Calculated properties

1. CaLa2S4 (I-42d): r2SCAN+rVV10 heat of formation -2.52 eV atom⁻¹